Calculated properties

r2SCAN on r2SCAN+rVV10 geometries gives an M-phase (P21/c) HfO2 (-101) film with 8 layers of metal ions and vacuum on both sides (adsorbate density 5 H2O/35 Å² on each face) (remark: not checked against measurements; some molecules are loosely bound and turn easily; sensitive to the arrangement of H) an absolute difference in E_vac between the top and bottom surfaces of 0.00 eV.

PBEsol on r2SCAN+rVV10 geometries predicts that a free-standing (100) film of 6 cation layers cut from cubic (fluorite, Fm-3m) CeO2 (with 1 × (O replaced by NH) on each face per 29 Å² cell) (remark: not checked against measurements; sensitive to the arrangement of H) has an absolute difference in E_vac between the top and bottom surfaces of 0.00 eV.

PBEsol on r2SCAN+rVV10 geometries predicts that a free-standing Hf0.5Zr0.5O2 slab (parent phase: antipolar orthorhombic Pbca, orientation: (211), cation layers: 5) (indices defined for lattice constants 10.0, 5.2, 5.1 Å, hafnium and zirconium occupying alternate planes, double-sided adsorption with 8 H2O per side in a 90 Å² cell) (remark: not checked against measurements; some molecules are loosely bound and turn easily; sensitive to the arrangement of H) has an absolute difference in E_vac between the top and bottom surfaces of 0.40 eV.

PBEsol on r2SCAN+rVV10 geometries predicts that a free-standing (001) film of 4 cation layers cut from θ (C2/m) Al2O3 (indexed on a 11.8 × 2.9 × 5.6 Å cell, bare) (remark: not checked against measurements; it may have no barrier to the lower form; only metastable) has an absolute difference in E_vac between the top and bottom surfaces of 2.22 eV.